Computed values

At the RPBE//rev-vdW-DF2 level, splitting of cyclo[CH(SiCl$_{3}$)CHCHCHCH]* into cyclopentadienyl* and SiCl$_{3}$* on CsCl-type RuSi(110) with mixed Ru/Si termination (remark: not checked against measurements) shows a reaction energy (each species adsorbed separately) of -0.32 eV.
At the HSE06 ΔSCF on r2SCAN+rVV10 geometries level, an O atom (in C6H15O3Si; bonded to C and Si; one of 2 alike) of reacted Si(OEt)4 (split into C6H15O3Si (on O and Zn) and C2H5O (on Zn)) on bare, unpassivated amorphous InGaZnO$_{4}$ (coverage 0.86 per nm²) (remark: not checked against measurements; one small patch, and a learned potential made the glass; other products may be lower) shows a core-level O 1s binding-energy shift (relative to O bonded to C and Si in gaseous Si(OEt)4) of 0.81 eV.
At the r2SCAN+rVV10 level, CF on hydroxylated α-cristobalite SiO$_{2}$(101) with 4.9 Q3 silanols per nm² (coverage 0.61 per nm², intact) (remark: this method missed its lab check; at best metastable, as a reacted form is lower in r2SCAN+rVV10) shows an adsorption energy (negative if bound) of -0.42 eV.
According to transition-state theory on r2SCAN+rVV10, the reaction O-H* + HfCp2Me2 → O-Hf(C5H5)2Me* + CH4 (HfCp2Me2 = bis(cyclopentadienyl)dimethylhafnium) at a full inhibitor layer of bis(dimethylamino)dimethylsilane (bound by SiMe2(NMe2)2 + H* → SiC4H12N* + C2H7N; 1.7 per nm²), less one molecule per cell, on a-HfO$_{2}$ (6.7 OH/nm²) (1.19 nm² cell, gas at 10 Pa) (remark: not checked against measurements; one patch of a glass that a learned potential made; with estimated vibrations) has a log10 of the net rate per site in s⁻¹, ignoring competing reactions (150 °C) of -2.2, a log10 of the net rate per site in s⁻¹, ignoring competing reactions (250 °C) of -2.3 and a log10 of the net rate per site in s⁻¹, ignoring competing reactions (350 °C) of -2.4.